Calculated properties

* intermetallic La2CuIn7 (P4mm, no. 99), neutral In vacancy (VIn) (site 3 of 5), 30-atom cell: SOGGA density of states within about 0.4 eV of the Fermi energy 0.411 states/eV per atom
* intermetallic NbMnIrAl(110) surface (F-43m, no. 216), 6.4 Å film: r²SCAN (remark: doubtful) work function 4.51 eV
* intermetallic VPt3 (Pm-3m, no. 221), Ti-on-vanadium substitution (Ti_V), 1 in 8: GGA-PBEsol density of states within about 0.4 eV of the Fermi energy 0.985 states/eV per atom, spin polarization around the Fermi energy 65.11 %, net spin magnetization integrated over the cell 9.024 Bohr magnetons, maximum site-projected spin moment 1.474 Bohr magnetons
* LaIrIn4 (Pmma), neutral Ir vacancy, 24-atom cell, from the pure elements: TM (remark: doubtful: it includes the strain energy of another functional's geometry) formation enthalpy 1.39 eV
* calcium iridium boride Ca2Ir5B4 (Fmmm, no. 69): GGA-PBEsol density of states within about 0.4 eV of the Fermi energy 0.340 states/eV per atom
* intermetallic Mn10FeCoNi8 (I4/m, no. 87): r²SCAN E_f -0.26 eV atom⁻¹
* HfPd8Al2 (Immm), (001) surface, 12.2 Å film: r²SCAN work function 4.70 eV
* intermetallic MnIr2Al3 (P4/mmm, no. 123): SevenNet-l3i5 (machine-learned potential) C44 88.82 GPa, Voigt-Reuss-Hill Poisson ratio ν_VRH 0.353, longitudinal wave velocity of the polycrystalline aggregate 4.207 km s⁻¹, polycrystalline transverse sound velocity 2.006 km s⁻¹, Debye temperature (elastic) 281.8 K
* intermetallic LaYAgZn(110) surface (P4mm, no. 99), 5.1 Å film: WC density of states within about 0.2 eV of the Fermi energy 1.345 states/eV per atom
* gold indium tin antimonide AuIn2Sn2Sb (R-3m, no. 166), (11-20) facet, 10.8 Å film: r²SCAN average nearest-neighbor distance 2.890 angstrom, film thickness t from the outermost nuclear positions 8.764 angstrom, minimum nearest-neighbour distance 2.759 angstrom
* calcium lanthanum nitride Ca2LaN2 (R-3m, no. 166), (11-20) facet, 5.5 Å film: HSE06 calculated energy band gap 0.00 eV
* intermetallic In8Sn (I4/mmm, no. 139): PET-OMAD-S (machine-learned potential) (remark: doubtful: it relaxed to a cell whose proportions differ from the given one's by over 8%) B_0 42 GPa
* antiperovskite CSnY3, Cd-on-Sn substitution (CdSn), 1 in 8: HSE06 (remark: doubtful: it includes the strain energy of another functional's geometry) substitution energy E_sub 0.96 eV
* ordered Ga0.5Al0.25In0.25Te0.375Se0.125S0.5 (Cm, no. 8): r²SCAN+D3(BJ) effective mass of electrons 0.19 m_0
* scandium palladium phosphide ScPdP (Pnma, no. 62), (001) facet, 3.7 Å film: TASK E_vac − E_VBM 3.46 eV
* ordered Cd0.5Zn0.5In2O4 (C2/m, no. 12), neutral In vacancy (VIn) (6-fold site), 28-atom cell: HLE16 net spin magnetization integrated over the cell 3.001 Bohr magnetons, maximum site-projected spin moment 0.572 Bohr magnetons